Simulation summary

At the r²SCAN molecular dynamics level, the recoil ejection of Cl from the surface of aminated monoclinic HfO2(001), with 3.8 bridging NH2 and 3.8 bridging OH per nm², then modified (added HCl: 5.7 per nm²) (kick along the outward normal to the Cl atom, which has no covalent bonds to the surface and lies 0.08 Å below the highest atom, 1.06 nm² cell at 0 K) (remark: not checked against measurements) shows an estimated kinetic energy of outward center-of-mass motion of escaped ClH(NH₃) for a recoil of 1.33 eV of 0.15 eV, an estimated kinetic energy of outward center-of-mass motion of escaped ClH(NH₃) for a recoil of 1.511 eV of 0.39 eV, an estimated kinetic energy of outward center-of-mass motion of escaped ClH(NH₃) for a recoil of 1.951 eV of 0.68 eV, an estimated kinetic energy of outward center-of-mass motion of escaped ClH(NH₃) for a recoil of 3.251 eV of 1.25 eV, an estimated kinetic energy of outward center-of-mass motion of escaped ClH(NH₃) for a recoil of 4.483 eV of 1.93 eV and an estimated kinetic energy of outward center-of-mass motion of escaped Cl(NH₄) for a recoil of 5.554 eV of 2.33 eV.